compound	case	theory	remark	result
InGaZnO4 (amorphous, low density, 5.53 g/cm³)	O atom (bonded to 1 In and 2 Ga at 1.85 to 2.18 Å), quenched sample no. 4, free of defects	r2SCAN with semicore states	such values missed their lab check; a learned potential made the glass	quadrupole coupling C_Q of ¹⁷O 5.16 MHz
amorphous indium gallium zinc oxide with an atomic ratio of In:Ga:Zn = 1:1:2	O atom (neighbours Ga at 1.84 Å (which has 4 O), Ga at 1.88 Å (3 O), Zn at 1.99 Å (4 O); 2.9 Å from the defect) at an O vacancy (charge +1; the missing O was bonded to 2 Ga and 1 Zn; nearest metals Ga at 1.7 Å, Ga at 2.2 Å, Ga at 3.1 Å, Zn at 3.3 Å and Zn at 3.4 Å)	LAK on r2SCAN geometries	a learned potential made the glass; this form is never the stable one in HSE06	net s spin on the atom (in its PAW sphere) 0.011 electrons; net p spin on the atom (in its PAW sphere) 0.059 electrons
the gas-phase dissociation TaCl4(OEt)⁻ → TaCl4 + OEt⁻	-	ωB97M-V//ωB97X-D3(BJ)	not checked against measurements	dissociation energy at 0 K 4.67 eV
amorphous indium gallium zinc oxide with an atomic ratio of In:Ga:Zn = 1:3:6	Zn atom (bonded to 4 O; 3.06 Å from the defect) at an O vacancy (charge 0; the missing O was bonded to 1 Ga and 3 Zn; nearest metals Zn at 1.5 Å, Zn at 1.6 Å, Zn at 1.9 Å, Ga at 2.6 Å and Zn at 3.1 Å)	r²SCAN	such values missed their lab check; a learned potential made the glass; includes a lasting rearrangement of the glass	quadrupole coupling C_Q of ⁶⁷Zn 14.8 MHz; field-gradient asymmetry η 0.67
organosilicate glass (SiCOH) with one methyl group to three Si (modelled as Si30C10O55H30)	reaction Si-O + H2 → Si-H + H-O of one molecule with one Si-O bond, at one 1.62 Å bond picked for a low transition state, with the attacked Si bonded to 4 O, and the leaving O to 2 Si at an angle of 122° to the bond, with the molecule beside it, before it reacts	r2SCAN+rVV10	the glass is a bond-switching model	Bader charge of the attacked Si 3.26 e; Bader charge of the leaving O -1.63 e; Bader charge of the molecule's attacking H 0.00 e; Bader charge of the transferred H 0.00 e
CoCl2(10-14)	reaction Co(py)2* + 2 Cl* → Co vacancy + CoCl2(py)2(g) (py = pyridine) at a top Co atom (originally bonded to 5 Cl), 1.49 nm² cell	ωB97M-V//r2SCAN+rVV10	not checked against measurements	desorption energy of the etch product 2.20 eV
zinc-blende gallium(III) arsenide	As vacancy complexed with a Ga vacancy, charge -1, spin 1/2, about Cs symmetry, nucleus: Ga with 3 As at 2.40 to 2.41 Å, 4.24 Å from the atom with the most spin, mean of 2 alike	PBEsol on HSE06 geometries	this charge is never the stable one; the isotropic part lacks core polarization	isotropic ⁶⁹Ga hyperfine coupling a 21.9 MHz; axial ⁶⁹Ga hyperfine coupling b (A∥ = a + 2b) 16.9 MHz
amorphous indium gallium zinc oxide with an atomic ratio of In:Ga:Zn = 1:2:1	O atom (bonded to 3 Ga and 1 Zn at 1.87 to 2.15 Å), quenched sample no. 3, free of defects	HSE06 on r2SCAN geometries	such values missed their lab check; a learned potential made the glass	quadrupole coupling C_Q of ¹⁷O 3.70 MHz